| compound | case | method | remark | Bader charge of the attacked P [e] | Bader charge of the leaving O [e] | Bader charge of the molecule's S [e] | Bader charge of the transferred H [e] |
|---|---|---|---|---|---|---|---|
| P-doped silica glass (PSG, atomic P/Si = 1/8, Si$_{32}$P$_{4}$O$_{74}$ supercell) | reaction P-O + H2S → P-SH + H-O of one molecule with one P-O bond, at one 1.58 Å bond picked as typical, with the attacked P bonded to 4 O, and the leaving O to 2 P at an angle of 132° to the bond, in the product | r2SCAN+rVV10 | the glass is a bond-switching model | 3.33 | -1.44 | -0.34 | 0.68 |